Computed values

At the DFT (LDA) level, nitrogen-doped polar orthorhombic HfO$_{2}$ (space group Pca2_1), N on 3.12% of anion sites, compensating V_O on 1.56% of O sites ((111) film at +2% biaxial strain, Hf32O61N2 cell, uniform polarization reversal with oxygen crossing the cation planes, through Pbcm) (remark: the same calculation in r2SCAN+rVV10 missed its lab check; real films switch at far lower fields) shows an intrinsic coercive field from the maximum slope of the switching path, forward of 23.7 MV/cm and an intrinsic coercive field from the maximum slope of the switching path, backward of 19.6 MV/cm.
According to DFT-r2SCAN, polar orthorhombic (Pca21) ZrO2 with Tb on 6.25% of the cation sites and compensating vacancies on 1.56% of the O sites (stress-free, one quasi-random Zr30Tb2O63 cell, uniform polarization reversal with the polar and spacer layers swapping roles) (remark: the same calculation in r2SCAN+rVV10 missed its lab check; real films switch at far lower fields) has an intrinsic coercive field from the maximum slope of the switching path, forward of 5.3 MV/cm and an intrinsic coercive field from the maximum slope of the switching path, backward of 5.1 MV/cm.
At the r2SCAN+rVV10 level, polar orthorhombic (Pca21) HfO2 with Al on 6.25% of the cation sites and Ta on 6.25% of the cation sites ((001) film at 0% biaxial strain, one quasi-random Hf28Al2Ta2O64 cell, uniform polarization reversal with the polar and spacer layers swapping roles) (remark: this method missed its lab check; real films switch at far lower fields) shows an intrinsic coercive field from the maximum slope of the switching path, forward of 20.7 MV/cm and an intrinsic coercive field from the maximum slope of the switching path, backward of 18.7 MV/cm.
At the DFT-r2SCAN level, polar Pca2₁ orthorhombic Hf$_{0.5}$Zr$_{0.5}$O$_{2}$ ((101) film at -1% biaxial strain, one quasi-random Hf16Zr16O64 cell, uniform polarization reversal with oxygen crossing the cation planes, through Pbcm) (remark: the same calculation in r2SCAN+rVV10 missed its lab check; real films switch at far lower fields) shows an intrinsic coercive field from the maximum slope of the switching path, forward of 16.0 MV/cm and an intrinsic coercive field from the maximum slope of the switching path, backward of 16.0 MV/cm.